| crystal | symmetry | case | method | remark | result |
|---|---|---|---|---|---|
| Hf2MoAg | P4/mmm | - | SCAN | - | formation energy per atom -0.15 eV atom⁻¹ |
| FrPtF6 | #166 | +1% biaxial strain in the (0001) plane | PET-MAD-S 1.6 (machine-learned potential) | doubtful: it relaxed to a cell whose proportions differ from the given one's by over 8% | average volume per atom 18.7 Å3/atom |
| Hg3ZnSeTe3 | Pm | - | DFT-HSE06 | - | formation energy per atom -0.36 eV atom⁻¹ |
| 1T-VSe2 | P-3m1 | +2% uniaxial strain along [0001] | r2SCAN+D3(BJ) | - | magnetization M 0.36 μB per atom |
| Al3P2As | #44 | at 2 GPa | DFT-PBEsol | without LO-TO splitting | highest Γ-point phonon frequency 445 cm⁻¹ |
| In2LuAlSe6 | R3 | - | MACE-MPA-0+D3(BJ) (machine-learned potential) | - | bulk modulus B0 64 GPa |
| Ag2MgSnCl6 | #146 | - | PET-MAD-S 1.6 (machine-learned potential) | - | formation energy per atom -1.22 eV atom⁻¹ |
| Tl2ZrCl4Br2 | #12 | - | DFT-PBEsol | - | electron effective mass m* 1.74 m₀ |